Simulation summary

Task: estimate the r2SCAN+rVV10 result for RbAgTe (space group #62).
Answer: formation energy -0.69 eV/atom

Q: What does r2SCAN+rVV10 give for RbAuP (space group #64)?
A: The magnetization M is 0.00 Bohr magnetons per atom.

Task: estimate the LDA result for BiP (space group Cmc21).
Answer: calculated E_gap 0.00 eV

Q: What does r2SCAN+U give for LaCrF6 (space group #148) (remark: the magnetic order is undecided)?
A: The magnetization M is 0.38 Bohr magnetons per atom.

Task: estimate the DD-r2SCANH with spin-orbit coupling result for double perovskite La2MgZrO6.
Answer: calculated E_gap 5.97 eV

Q: What does r²SCAN give for copper chromium disulfide (space group #160)?
A: The formation energy is -0.77 eV/atom.

Q: What does r²SCAN give for sodium bismuth disulfide (space group #227)?
A: The largest effective mass of either carrier type along any direction is 1.80 m0.

Task: estimate the r2SCAN+rVV10 result for PdHBr (space group P3m1).
Answer: density ρ 5.88 g/cc, decomposition energy ΔEd (compound minus competing phases) 146 meV atom⁻¹ and cohesive energy 2.85 eV/atom

Task: estimate the r²SCAN result for Mg2InSbO6 (space group #146).
Answer: hole effective mass in the heaviest direction 4.87 m0, splitting between the top two valence bands at the VBM 0.18 eV, minimum interband spacing to the next-higher band over near-edge electron states 3.86 eV, smallest separation ΔE_min to the next band for near-edge hole states 0.02 eV, energy separation between the CBM and the opposite-spin conduction band edge 0.00 eV and energy separation between the VBM and the opposite-spin valence band edge 0.00 eV

Q: What does r²SCAN give for Rb2Au3Tl (space group #51)?
A: The formation energy is -0.33 eV/atom.

Task: estimate the r2SCAN+rVV10 result for BaAl2TeI6 (space group #1).
Answer: formation energy -1.05 eV/atom

Task: estimate the isotropic Eliashberg theory in PBEsol result for epsilon-dititanium nitride.
Answer: isotropic Eliashberg Tc 0.0 K

Q: What does r²SCAN give for SrGaGe (space group #187)?
A: The formation energy is -0.63 eV/atom.

Task: estimate the r²SCAN result for stannous iodide (space group #51).
Answer: electron effective mass for density of states calculations 0.98 m0, electron effective mass in the lightest direction 0.08 m0, largest principal value of the conduction-band effective mass tensor 19.99 m0, interband spacing to the next-higher band at the electron band edge 1.02 eV, density of states effective mass of holes mdh 1.54 m0 and minimum eigenvalue of the hole effective-mass tensor 0.92 m0

Task: estimate the r²SCAN result for TlScOF2 (space group P4/mmm).
Answer: optical dielectric constant 4.16, lowest optical phonon frequency 25 cm-1, top of the phonon spectrum at Γ with the LO–TO correction applied 679 cm-1, largest principal refractive index 2.13 and largest principal component of the Born dynamical charge on scandium 6.02 e

Q: What does rev-vdW-DF2 give for BiPoBr (space group #166)?
A: The density ρ is 7.55 g/cc.